With DFT (LDA), we obtain for a nanosheet of calcium mercury bromide Ca2HgBr6 (C2/m, No. 12) (layer count 1) an orientationally averaged effective hole mass (harmonic average) of 1.032 mₑ. With DFT-r2SCAN, we obtain for neutral O_i in magnesium tin iron fluoride MgSnFeF6 (C2, No. 5) (supercell size: 27 atoms) a maximum atomic displacement in the host lattice of 2.983 Å. With N12-SX, we obtain for the CuBSe2 (010) surface (Pna21, No. 33) (11.0 Å slab) an EA of 3.03 eV. Calculations on Al substituting for Fe in CaMnFeSi2 (I-4m2) (1 in 5) with DFT-r2SCAN yield a DOS within ~0.4 eV of EF of 0.521 states/eV per atom, a spin polarization near the Fermi level of -4.49 %, a M_tot per cell of 21.59 Bohr magnetons and a maximum spin magnetic moment on a single atom of 3.147 Bohr magnetons.